Simulation summary

Crystal & Theory & Silicon-carbon distance in the activated complex (bond being broken) [angstrom] & Transition-state imaginary-mode wavenumber with immobile slab atoms, sign dropped [cm⁻¹] & net atomic Bader charges summed over the adsorbate in the transition state [e] & ZPE(TS) − ZPE(reactant state) [eV] \\
\hline
surface reaction Si(CH$_{3}$)$_{3}$* → Si(CH$_{3}$)$_{2}$* + CH$_{3}$* on θ-phase CuAl$_{2}$(101) (Al/Cu termination) & rev-vdW-DF2 & 2.56 & 187 & -0.34 & -0.05 \\
Si(CH$_{3}$)$_{3}$(N(C(CH$_{3}$)(NCH$_{3}$))(CH$_{3}$))* → Si(CH$_{3}$)$_{2}$(N(C(CH$_{3}$)(NCH$_{3}$))(CH$_{3}$))* + CH$_{3}$* over Ni(111) & rev-vdW-DF2 & 2.00 & 141 & -0.20 & -0.04 \\
Si(CH$_{3}$)$_{2}$(OC(CH$_{3}$)(CHC(CH$_{3}$)(O)))* → Si(CH$_{3}$)(OC(CH$_{3}$)(CHC(CH$_{3}$)(O)))* + CH$_{3}$* on the Pt(111) surface & rev-vdW-DF2 & 2.05 & 126 & 0.67 & -0.03 \\
cyclo[CH(SiI)CHCHCHCH]* dissociating to (Cp)* + SiI* on the silicon/titanium-terminated C54-TiSi$_{2}$(131) surface (axes a < b < c) & rev-vdW-DF2 & 2.62 & 202 & -1.34 & -0.06 \\